Ca4AuCu (I422) (-1% biaxial strain in the (001) plane) was studied in r2SCAN meta-GGA, where its mean atomic volume equals 28.6 A^3/atom. CoPdCu2In (P3m1) was studied in DFT-LDA (remark: not the ground state), where its density of electronic states g(E) within roughly 0.2 eV on either side of the Fermi level equals 1.250 states/eV per atom, its degree of spin polarisation around E_F equals -68.08 % and its highest spin moment of any atom equals 1.454 Bohr magnetons. Within DFT (PBEsol), SrCa2S3 (P-3m1) is found to have an incompressibility of 58 GPa. Within HSE06 hybrid DFT, TlErTe2 (R-3m) (remark: not the ground state; doubtful: the run may have ended in a false, metastable or unconverged electronic or spin state) is found to have a net magnetic moment μ of 0.70 μB/atom. CsBeAs (P-6m2) was studied in r2SCAN meta-GGA, where its density equals 4.548 g/cc, its mean nearest-neighbor separation equals 2.754 Å, its a-axis lattice constant equals 3.916 Å, its lattice constant c equals 5.963 Å and its min. NN distance for Be equals 2.261 Å. Within r2SCAN meta-GGA, LiZrPdIn (F-43m) is found to have a calculated E_gap of 0.73 eV. Sn3SiO8 (P3) was studied in DFT (PBEsol), where its mean atomic volume equals 21.4 A^3/atom. Within DFT (PBEsol), GdGa3O6 (R3) is found to have a mean atomic volume of 10.7 A^3/atom. Within r2SCAN meta-GGA, LaCo3Pd2 (Cmmm) (remark: without LO-TO splitting) is found to have a maximum zone-center phonon frequency (no LO-TO splitting) of 284 cm^-1. half-Heusler TiPtGe (F-43m) was studied in DFT-LDA, where its calculated E_gap equals 0.85 eV. Cd2HgSSe2 (P3m1) was studied in N12, where its mean atomic volume equals 27.5 A^3/atom. Within MS2, Ti2InN (R-3m) (remark: doubtful: it includes the strain energy of another functional's geometry) is found to have an energy per atom referenced to the P63/mmc structure of 35.49 meV/atom. Li2BaSrAs2 (P-3m1) was studied in r2SCAN meta-GGA, where its calculated E_gap equals 1.30 eV. HfTiNbGe (P4mm) (on the lattice of HfTiNbSn) was studied in rVV10, where its density of electronic states g(E) within roughly 0.2 eV on either side of the Fermi level equals 0.844 states/eV per atom and its ⟨v_F⟩ equals 3.023 10⁵ m/s. Cd4Zn2S3Se3 (P3m1) was studied in Stillinger-Weber (force field) (remark: without LO-TO splitting), where its maximum zone-center phonon frequency (no LO-TO splitting) equals 423 cm^-1. Within r2SCAN meta-GGA, Ti2CAs (R3m) is found to have a mean atomic volume of 13.3 A^3/atom. Within PET-OMat-S (machine-learned potential), SnSi2Ge3 (P3m1) (-1% biaxial strain parallel to (0001)) is found to have an E_strain of 2.123 meV/atom and an average in-plane stress (σ_xx + σ_yy)/2 (tensile > 0) of -1.394 GPa. Mg2HgZn2S5 (I-4m2) (P = 1.5 GPa) was studied in DFT (PBEsol), where its mean atomic volume equals 21.2 A^3/atom. Within HSE06 hybrid DFT, Al4AsBi3 (Pmm2) is found to have a calculated E_gap of 0.45 eV. Within HSE06 hybrid DFT, Pt2AgGa (Fmmm) is found to have a density of electronic states g(E) within roughly 0.4 eV on either side of the Fermi level of 0.202 states/eV per atom and a maximum zone-centre phonon frequency ω_max of the modelled cell of 207.6 cm^-1. Hf2Ti3Ir (R-3m) was studied in HSE06 hybrid DFT (remark: without LO-TO splitting), where its maximum zone-center phonon frequency (no LO-TO splitting) equals 360 cm^-1. CdHg5Se2Te4 (Cm) (P = 3 GPa) was studied in MACE-MPA-0 (machine-learned potential), where its lowest zone-center optical phonon frequency (negative if imaginary) equals 18.37 cm^-1. InGa4P3Sb2 (R3m) was studied in r2SCAN meta-GGA, where its calculated E_gap equals 0.00 eV. Within mBEEF, CsK2Br3 (Immm) is found to have a calculated E_gap of 5.20 eV. Within MACE-MPA-0 (machine-learned potential), Hf2AlB6 (P6/mmm) is found to have a VRH shear modulus G of 138.3 GPa, a Hill-averaged Young's modulus of 331.4 GPa, a c11 of 424.6 GPa, a c12 of 99.68 GPa, a c13 of 98.17 GPa and a c33 of 252.0 GPa. Within DFT-LDA, SrMg2H6 (P-31m) (-1.5% biaxial strain parallel to (11-20)) is found to have a calculated smallest direct gap of 2.501 eV. CaVZnF6 (P312) (+2.4% biaxial strain in the (0001) plane) was studied in HSE06 hybrid DFT, where its calculated E_gap equals 2.89 eV. Within WC, GeSiO4 (Cc) is found to have a calculated smallest direct gap of 4.664 eV. Within AM05, VPd (Pmma) is found to have a mean atomic volume of 13.6 A^3/atom. PtCo3Al4 (P4/mmm) was studied in HSE06 hybrid DFT, where its incompressibility equals 203 GPa. Zr4N (Pm-3m) was studied in r2SCAN meta-GGA, where its a-axis lattice constant equals 4.560 Å, its density equals 6.638 g/cc and its mean nearest-neighbor separation equals 2.469 Å. Y2ZrAs3 (I4/mmm) was studied in HSE06 hybrid DFT, where its calculated E_gap equals 0.00 eV.